First-principles data

| Crystal | Space group | Case | Theory | Remark | Average volume per atom [A^3/atom] |
|---|---|---|---|---|---|
| Zn4S2TeSe | P2221 | 2 + 2 superlattice | r²SCAN | - | 22 |
| BaSrCd2Sb4 | No. 99 | m/n superlattice, m = 3, n = 3 | GGA-PBEsol | - | 30 |
| LiAuSe | Cmcm | - | GGA-PBEsol | doubtful: it relaxed to a cell whose proportions differ from the given one's by over 8% | 25 |
| Cd2TeSSe4 | C2/m | 2 + 2 superlattice | r²SCAN | - | 25 |